First-principles data

formula & space group & case & functional & remark & computed band-gap energy [eV] \\
\hline
AlVNb2O8 & Cm & - & WC & - & 0.00 \\
Rb₂PdH₄ (100) surface & P4₂/mnm & 5.8 Å slab & BEEF-vdW & - & 2.68 \\
Mn₃Rh & - & slab model of the (111) surface, around 8 angstroms thick, outermost manganese swapped out for iridium & optPBE-vdW & - & 0.00 \\
Ba₂CdZnO₂S₂ (112̄0) surface & P3m1 & 8.2 Å slab & r2SCAN+rVV10 & - & 2.68 \\
Pt2AuTe3 & P-3m1 & (0001) surface, 10.2 Å film & HSE & - & 0.00 \\
La2ScZn & P4mm & - & r²SCAN & - & 0.00 \\
SrInClBr₂ (010) surface & P2₁/m & 9.4 Å slab & HSE & - & 4.26 \\
LaPd₆Te₂ (100) surface & I4mm & 6.2 Å slab & r²SCAN & - & 0.00 \\
Cr₂CuC & Pmmn & - & r2SCAN-L & - & 0.00 \\
CdSnAsSb (010) surface & Cc & 9.0 Å slab & HSEsol & - & 1.00 \\
KLiCu₂Br₄ & I222 & - & GW (G0W0@r2SCAN) & - & 3.82 \\
V₁₀Mn (001) surface & C2/m & 9.7 Å slab & HISS & - & 0.00 \\
Ni₄Zn₃Ge (100) surface & I4/mmm & 7.7 Å slab & HSE & - & 0.00 \\
Ca₂Au₂Zn & - & slab model of the (100) surface, slab thickness of about 11 Å, surface indexed in the ordered cell & r²SCAN & - & 0.00 \\
FeCu2Al4 & R-3m & (0001) surface, 13.2 Å film & PBEsol+SOC & doubtful & 0.00 \\
Zr₃PdHg₄ & I4/mmm & - & HSE & - & 0.00 \\